Calculated properties

## w-AlN, Pt interstitial defect (Pt_i)
r2SCAN with HSE06 band edges results
remark: a lower state may be missing; not converged with the cell's size; spin-orbit coupling matters here, and is left out; less sure for a partly filled d or f shell; the host's gap may be too narrow
transition level above valence band (0/-2): 5.23 eV
transition level below conduction band (0/-2): 0.36 eV

## monoclinic HfO2 in #14, Fe replacing Hf (Fe_Hf), μ_tot(q = 0) = 4 μB, μ_tot(q = -1) = 5 μB
HSE06 results
remark: the spin is unsure
transition level above valence band (0/-1): 0.72 eV
transition level below conduction band (0/-1): 4.99 eV

## interstitial oxygen in amorphous indium gallium zinc oxide (In:Ga:Zn = 1:3:2), at a site where it rests at charge 0 as a peroxide ion, with O bonded to Ga at 1.87 Å, Zn at 2.03 Å, and O bonded to Zn at 2.13 Å, In at 2.20 Å, Fermi level at the conduction band minimum, against ½O2
HISS results
remark: a learned potential made the glass; not checked against measurements, and a related check on crystals missed; one site in one model; includes a lasting rearrangement of the glass
formation energy (charge 0): 0.86 eV

## polar o-phase (Pca21) Hf0.5Zr0.5O2 (001) layer between two grounded Si-terminated WSi2 (001) contacts, 8 cation planes thick, ordered alloy, tetragonal WSi2 strained to fit the film, abrupt single-domain model, polarization counted from cubic fluorite, polarized from bottom to top, with one O moved from the film's outermost layer into the electrode at the bottom interface, one per 53 Å², neutral cell, planes counted from the interface that the polarization points away from
r2SCAN+rVV10 results
remark: not checked against measurements
defect-induced band shift relative to the Fermi level in cation plane 1: -0.16 eV
defect-induced band shift relative to the Fermi level in cation plane 2: -0.17 eV
defect-induced band shift relative to the Fermi level in cation plane 3: -0.14 eV
defect-induced band shift relative to the Fermi level in cation plane 4: -0.11 eV
defect-induced band shift relative to the Fermi level in cation plane 5: -0.08 eV
defect-induced band shift relative to the Fermi level in cation plane 6: -0.04 eV

## O vacancy occupied by two H in amorphous Ga2O3, EF = EC, with ½O2 and ½H2 as reference states
HSE06 (relaxed in HSE06) results
remark: a learned potential made the glass; not checked against measurements
standard deviation over sites of the formation energy (charge +2): 0.24 eV
standard deviation over sites of the formation energy (charge 0): 0.26 eV

## dissociation of adsorbed Al(N(CH3)2)Cl into adsorbed AlCl and N(CH3)2 on Al-terminated RuAl(100)
rev-vdW-DF2 results
remark: this method missed its lab check
activation barrier from the adsorbed reactant: 1.05 eV

## polar orthorhombic HfO2 (space group 29) with a cation-site Ce fraction of 6.25%, coherently strained (111) film, +1% biaxial, disorder represented by one Hf30Ce2O64 quasirandom cell, single ferroelectric domain, 1-axis long, 3-axis parallel to the fluorite-referenced polarization
LDA results
remark: not checked against measurements
elastic constant C11: 387 GPa
elastic constant C22: 402 GPa
elastic constant C33: 390 GPa
elastic constant C23: 136 GPa
elastic constant C13: 123 GPa
elastic constant C12: 155 GPa

## amorphous In-Ga-Zn-O (In:Ga:Zn = 1:2:1), O atom (bonded to 1 In and 2 Ga at 1.84 to 2.24 Å), non-defective cell, melt-quench realization 3
LAK on r2SCAN geometries results
remark: such values missed their lab check; a learned potential made the glass
quadrupole coupling C_Q of ¹⁷O: 5.12 MHz

## Te-alloyed anatase TiO2 with 4 Te on the Ti sublattice per 8 formula units, single quasirandom P1 supercell at zero stress, a ≤ b along the ideal anatase axes, single-domain state at 0 K with strain held fixed
r2SCAN+rVV10 with PBEsol's Born charges and ε∞ results
remark: this method missed its lab check; the anatase cell is partly reconstructed; functionals give different forms of the anatase cell; the cell is polar, so this may be a frozen ferroelectric's response
mean static permittivity: 30.5
static permittivity along a: 27.6
static permittivity along b: 28.2
static permittivity along c: 35.7

## dissociative electron capture by CH2SiH3 in the gas phase giving SiH3 + CH2⁻, parent molecule: silylmethyl radical
CCSD(T)//ωB97X-D3(BJ) results
remark: not checked against measurements
thermochemical threshold energy at 0 K: 3.50 eV

## Mg-for-B substitution in a suspended h-BN monolayer
rev-vdW-DF2 results
remark: such values missed their lab check
transition level above valence band (+1/0): -0.38 eV
transition level relative to the vacuum level (+1/0): -6.35 eV
transition level above valence band (0/-1): 1.44 eV
transition level relative to the vacuum level (0/-1): -4.53 eV

## step in which adsorbed TiCl4 and adsorbed SiH3 react to give adsorbed TiCl3 and adsorbed SiH3Cl on Si-terminated C54-TiSi2(111)
optB88-vdW//rev-vdW-DF2 results
remark: this method puts whole depositions too far uphill; a pose with a barely broken bond is lower
reaction energy (each species adsorbed separately): 0.16 eV

## bare β-Si3N4(0001), C atom (in C5H7O2; bonded to O and 2 C, and to N of the surface; one of 2 alike) of reacted acetylacetone (enol) (split into C5H7O2 (on N and Si) and H (on N)), coverage 0.67 per nm²
r2SCAN ΔSCF on r2SCAN+rVV10 geometries results
remark: not checked against measurements; the surface is metastable, as it has a lower form; other products may be lower
core-level C 1s binding-energy shift (relative to C bonded to O and 2 C in gaseous Hacac, 1.25, 1.43 and 1.50 Å from its heavy neighbours): 0.26 eV
initial-state part of the C 1s shift (relative to C bonded to O and 2 C in gaseous Hacac, 1.25, 1.43 and 1.50 Å from its heavy neighbours): 1.79 eV
final-state (screening) part of the C 1s shift (relative to C bonded to O and 2 C in gaseous Hacac, 1.25, 1.43 and 1.50 Å from its heavy neighbours): -1.53 eV

## a single W adatom on Cu(100) with In in a quarter of its top layer
r2SCAN+rVV10 results
remark: this method missed its lab check on metal adatoms; functionals disagree on its spin; the added element's arrangement is assumed; one such structure, met by chance
adsorption energy from the free atom, once it has entered or rearranged the surface: -4.914 eV

## HfSiO4 (amorphous), reaction Si-O + H2 → Si-H + H-O of one molecule with one Si-O bond, at one 1.6 Å bond picked for a low product, with the attacked Si bonded to 4 O, and the leaving O to 2 Si at an angle of 130° to the bond, before the molecule comes
r2SCAN+rVV10 results
remark: a learned potential made the glass
Bader charge of the attacked Si: 3.25 e
Bader charge of the leaving O: -1.63 e

## hexagonal ReB2 in P63/mmc, r2SCAN structure
r2SCAN + Boltzmann transport with a constant relaxation time results
remark: this method missed its lab check on Hall coefficients for a constant mean free path; the mean Hall coefficient's sign depends on the scattering that is assumed; so anisotropic that a polycrystal's value can lie far from the mean
ordinary weak-field Hall coefficient at 295 K (negative if electron-like) (field along a): 0.851 ×10⁻¹⁰ m³/C
ordinary weak-field Hall coefficient at 295 K (negative if electron-like) (field along c): -2.48 ×10⁻¹⁰ m³/C
ordinary weak-field Hall coefficient at 295 K (negative if electron-like) (averaged over directions): -0.260 ×10⁻¹⁰ m³/C